crystal & symmetry & system & functional & result \\
\hline
PbSn2La & P4/mmm & - & vdW-DF & electronic DOS in a window of about ±0.4 eV centered on the Fermi energy 0.596 states/eV per atom \\
AlNb2C MAX phase(10-10) surface & P63/mmc & 5.4 Å slab & PBEsol & work function φ 4.34 eV \\